At the r2SCAN ΔSCF on r2SCAN+rVV10 geometries level, an N atom (in C4H12N2Ti; bonded to 2 C and Ti) of the adsorbed product of the step Ti(NMe2)3* → Ti(NMe2)2* + NMe2* (earlier: Ti(NMe2)4 dissociates at its bond to NMe2) on clean (0001) surface of ruthenium (coverage 0.99 per nm²) (remark: not checked against measurements; the product may have lower forms) shows an initial-state part of the N 1s shift (relative to N bonded to 2 C and Ti in gaseous Ti(NMe2)4, after adding the adsorbate-free surface's work function) of 1.70 eV.
At the HSE06 ΔSCF on r2SCAN geometries level, niobium replacing aluminum in corundum (aluminum(III) oxide) (charge +2, atom: Al with 6 O at 1.81 to 2.06 Å, 2.8 Å from the defect) (remark: such values missed their lab check, which had only other elements) shows a binding-energy shift of the Al 2p photoemission peak from its position in the defect-free material of 1.04 eV.
According to HSE06-D3(BJ)//r2SCAN+rVV10, the reaction C3H9OSi* + H* → C3H10OSi at a full inhibitor layer of (dimethylamino)trimethylsilane (bound by SiMe3(NMe2) + H* → SiC3H9* + C2H7N; 3.4 per nm²) on amorphous InGaZnO<sub>4</sub> surface bearing 6.9 OH groups per nm² (1.16 nm² cell) (remark: r2SCAN+rVV10 missed its lab check on layers' densities and losses; one patch of a glass that a learned potential made; the slab has a lower form) has a ΔE<sub>rxn</sub> to the adsorbed products of 1.39 eV, an E<sub>rxn</sub>, separated final state of 2.87 eV and a product desorption energy of 1.49 eV.
According to detailed balance with unit sticking on r2SCAN+rVV10//rev-vdW-DF2, CH3CHCHC(CH3)O adsorbed on Mo(110) (remark: the same calculation in rev-vdW-DF2 missed its lab check on binding energies) has a log10 of the desorption rate constant in s⁻¹ at 200 °C of -17.2, a log10 of the desorption rate constant in s⁻¹ at 300 °C of -10.8 and a log10 of the desorption rate constant in s⁻¹ at 400 °C of -6.3.